Calculated properties

| Crystal | Space group | System | Method | Electron band mass [m_0] |
|---|---|---|---|---|
| rhombohedral GaLaO3 | R-3c | +1.8% shear strain between [0001] and [1-100] | GGA-PBEsol | 0.48 |